{"compound": "ordered In₀.₈Al₀.₂As₀.₂Sb₀.₈", "space_group": "R3m", "method": "DFT (r2SCAN)", "formation energy from the elements [eV atom⁻¹]": -0.26}